| crystal | case | method | result |
|---|---|---|---|
| the first transition state in the aqueous oxidation of the Si-H bond of SiF3-H by peracetic acid with HF | 3 further explicit waters, etchant at 1 mol/L, its parts already together, multistep oxidation; at this point: Si-O forms and 3 H transfers | B3LYP-D4/C-PCM | silicon–hydrogen separation along the bond to the leaving group 1.458 Å; imaginary frequency (absolute value) 135 cm^-1; r(Si–O, forming) 2.051 Å; angle between the forming bond and the leaving-group bond 85 deg |
| the gas-phase oxidative addition Ru(cod)(CO)2 + SiH2Cl2 → RuH(SiHCl2)(cod)(CO)2 | cod: 1,5-cyclooctadiene | ωB97X-D3(BJ) | distance in the product between the formerly bonded Si and H atoms 2.51 Å; MBO of the broken Si–H bond in the product 0.06; new Ru–Si bond length in the product 2.34 Å; Mayer's bond order for the new ruthenium-silicon bond in the reaction product 0.88; new Ru–H bond length in the product 1.62 Å; Mayer's bond order for the new ruthenium-hydrogen bond in the reaction product 0.75 |
| formation of SiH2(CH3)(N(CH3)2) and GaH(CH3)2 from SiH3N(CH3)2 and Ga(CH3)3 by gas-phase ligand exchange | - | ωB97X-D3(BJ) | d(Si-H) for the reacting bond of reactant 1 1.49 Å; first-reactant Mayer bond order for the Si–H bond that undergoes reaction 0.95; Hirshfeld atomic charge on silicon in reactant 1 0.34 e; length of the reacting Ga–C bond in the second reactant 1.97 Å; Mayer bond order in reactant 2 of the Ga–C bond involved in the reaction 1.03; charge on the gallium centre in the second reactant by Hirshfeld partitioning 0.52 e |
| the gas-phase ligand exchange SiH(N(CH3)2)3 + Zn(C2H5)2 → Si(CH2CH3)(N(CH3)2)3 + ZnH(C2H5) | - | ωB97X-D3(BJ) | d(Si-H) for the reacting bond of reactant 1 1.49 Å; first-reactant Mayer bond order for the Si–H bond that undergoes reaction 0.97; Hirshfeld atomic charge on silicon in reactant 1 0.41 e; length of the reacting Zn–C bond in the second reactant 1.96 Å; Mayer bond order in reactant 2 of the Zn–C bond involved in the reaction 0.97; charge on the zinc centre in the second reactant by Hirshfeld partitioning 0.48 e |
| the gas-phase protolysis SiH2ClCH3 + H2 → SiH3Cl + CH4 | - | ωB97X-D3(BJ) | Si–H internuclear separation for the new bond in the first-listed product 1.48 Å; Si–H Mayer bond order in the first product (new bond) 0.95; charge on Si in the first product from Hirshfeld population analysis 0.34 e; length of the new hydrogen–carbon bond in the second reaction product 1.10 Å; BO_Mayer(H–C) of the new bond in product 2 1.00 |
| the intermediate in the aqueous cleavage of the Si-H bond of SiH2(CH3)-H (a cluster model of hydrogen-rich SiC or SiCO) by HF2⁻ | 3 further explicit waters, etchant at 1 mol/L, associative path; at this point: adduct | B3LYP-D4/C-PCM | silicon–hydrogen separation along the bond to the leaving group 1.579 Å; Si–F distance to the incoming group 1.948 Å; ∠(new bond, bond to LG) 175 deg |
| gas-phase ligand-exchange reaction SiH(OCH3)3 + AlH3 → SiH2(OCH3)2 + AlH2(CH3O) | - | ωB97X-D3(BJ) | Si–H internuclear separation for the new bond in the first-listed product 1.48 Å; Si–H Mayer bond order in the first product (new bond) 0.95; charge on Si in the first product from Hirshfeld population analysis 0.44 e; length of the new aluminum–oxygen bond in the second reaction product 1.69 Å; BO_Mayer(Al–O) of the new bond in product 2 1.17; Hirshfeld charge on Al in the second product 0.56 e |
| gas-phase ligand-exchange reaction SiH2ClCH3 + AlH3 → SiH3Cl + AlH2(CH3) | - | ωB97X-D3(BJ) | Si–H internuclear separation for the new bond in the first-listed product 1.48 Å; Si–H Mayer bond order in the first product (new bond) 0.95; charge on Si in the first product from Hirshfeld population analysis 0.34 e; length of the new aluminum–carbon bond in the second reaction product 1.95 Å; BO_Mayer(Al–C) of the new bond in product 2 1.07; Hirshfeld charge on Al in the second product 0.52 e |